Computed values

tetragonal MgCoNi2C (space group P4/mmm), Co_Mg^0 center, 30-atom cell, from the pure elements | r2SCAN (remark: doubtful: it includes the strain energy of another functional's geometry) | formation energy 0.97 eV
Ag6TeO8 (space group R-3), neutral Ag interstitial, 30-atom cell, from the pure elements | r2SCAN | formation energy 1.00 eV
orthorhombic Mg2Rh3Si (space group Cmmm), V_Mg^0 center (next to 6 Mg and 8 Rh), 36-atom cell, from the pure elements | r²SCAN+SOC (remark: doubtful: it includes the strain energy of another functional's geometry) | formation energy 3.38 eV
monoclinic Sn3Ge4Si5 (space group Cm), V_Ge^0 center (site 3 of 4), 24-atom cell, from the pure elements | PBEsol | formation energy 1.46 eV
monoclinic HfTi2O6 (space group Cm), V_Ti^0 center (site 2 of 2), 36-atom cell, from the pure elements | PBEsol (remark: doubtful) | formation energy 15.26 eV
orthorhombic Ti2RuPt5 (space group Pbam), Ti_Ru^0 center, 32-atom cell, from the pure elements | PBEsol | formation energy -0.64 eV
monoclinic Ti2CrTa3C6 (space group C2/m), Cr_Ta^0 center (site 1 of 2), 24-atom cell, from the pure elements | vdW-DF-cx (remark: doubtful: it includes the strain energy of another functional's geometry) | formation energy 1.92 eV
rhombohedral V2Mn3CoSi2 (space group R3m), Vac_V^0 center (next to 1 Co and 7 Mn), 32-atom cell, from the pure elements | PET-OMat-S (machine-learned potential) | formation energy 2.90 eV
YInI6, neutral Y vacancy in a sheet, 32-atom cell, from the pure elements | WC (remark: doubtful: it includes the strain energy of another functional's geometry) | formation energy 8.06 eV
orthorhombic Ta4IrC2 (space group Cmcm), Ta_Ir^0 center, 42-atom cell, from the pure elements | PET-OMat-S (machine-learned potential) | formation energy 2.50 eV
Sn2SSe3 (space group Pmn21), neutral Se-on-S antisite, 24-atom cell, from the pure elements | r²SCAN+D3(BJ) | formation energy 0.18 eV
tetragonal ZrCoPt2 (space group I4/mmm), Pt_Co^0 center, 36-atom cell, from the pure elements | SevenNet-l3i5 (machine-learned potential) | formation energy -0.79 eV
tetragonal Cs2V5O13 (space group I4mm), Vac_O^0 center (site 1 of 4), 40-atom cell, from the pure elements | r²SCAN+rVV10 (remark: doubtful: it includes the strain energy of another functional's geometry) | formation energy 4.26 eV
rhombohedral PtPd3Bi8 (space group R-3), Bi_i^0 center, 24-atom cell, from the pure elements | PBEsol (remark: doubtful: the cells may differ in a second way, such as a distortion that only some of them made, so their differences needn't come from the stated change) | formation energy 1.57 eV
orthorhombic Sc3GaO6 (space group Cmc2_1), V_Ga^0 center, 40-atom cell, from the pure elements | r²SCAN+D3(BJ) | formation energy 8.86 eV
tetragonal La2NiAu3Ge4 (space group P-4m2), V_Ge^0 center (site 1 of 3), 30-atom cell, from the pure elements | HSE06 (remark: doubtful: it includes the strain energy of another functional's geometry) | formation energy 0.43 eV
2H-VSe2, Se_i^0 center, 24-atom cell, V-rich | r2SCAN (remark: doubtful: it includes the strain energy of another functional's geometry) | formation energy 4.57 eV
tetragonal Y2RuPt3Ga4 (space group P-4m2), Ru_Pt^0 center (5-fold site), 40-atom cell, from the pure elements | PET-OMat-S (machine-learned potential) | formation energy 1.65 eV
tetragonal ScIn (space group P4/mmm), Sc_In^0 center, 32-atom cell, Sc-rich | WC (remark: doubtful: it includes the strain energy of another functional's geometry) | formation energy -0.14 eV
rhombohedral SrNiGe2 (space group R-3m), Ge_Ni^0 center, 32-atom cell, from the pure elements | r2SCAN | formation energy 1.44 eV
trigonal Sc2InAl3N6 (space group P-3m1), In_Sc^0 center, 48-atom cell, from the pure elements | r2SCAN | formation energy 4.91 eV
orthorhombic CdSiAsP (space group I2_12_12_1), As_P^0 center, 32-atom cell, from the pure elements | SevenNet-l3i5 (machine-learned potential) | formation energy 0.15 eV
hP16-WB3, V_W^0 center (site 2 of 2), 48-atom cell, B-rich | mBEEF (remark: doubtful: it includes the strain energy of another functional's geometry) | formation energy 3.93 eV
CoPdSb2 (space group P-3m1), neutral O interstitial, 36-atom cell, from the pure elements | r2SCAN | formation energy 0.47 eV
trigonal ZrMoN2 (space group P31m), V_Mo^0 center (6-fold site), 36-atom cell, from the pure elements | r²SCAN+rVV10 | formation energy 4.12 eV
TaPt9Cu2 (space group P4/mmm), neutral Cu vacancy, 24-atom cell, from the pure elements | MACE-MPA-0 (machine-learned potential) | formation energy 1.09 eV
tetragonal La2Pt3AgSn4 (space group P-4m2), V_Pt^0 center (5-fold site), 30-atom cell, from the pure elements | PBEsol | formation energy 1.67 eV
tetragonal Ga3AlN4 (space group I-42m), Al_Ga^0 center (site 1 of 2), 32-atom cell, from the pure elements | SOGGA | formation energy -1.59 eV
SnGeIn4Se8 (space group R3m), neutral Sn-on-In antisite (6-fold site), 28-atom cell, from the pure elements | HSE06 (remark: doubtful: it includes the strain energy of another functional's geometry) | formation energy 0.77 eV
PbSnSSe (space group R3m), neutral Sn vacancy (next to 6 Se), 32-atom cell, from the pure elements | PBEsol | formation energy 1.39 eV
In3GaPAs3 (space group P1), neutral In vacancy (next to 2 As and 2 P), 32-atom cell, from the pure elements | LDA (remark: doubtful: it includes the strain energy of another functional's geometry) | formation energy 3.96 eV
Li2MgSi (space group F-43m), neutral Li vacancy (next to 4 Li and 4 Mg), 64-atom cell, from the pure elements | HSE06 (remark: doubtful: it includes the strain energy of another functional's geometry) | formation energy 0.12 eV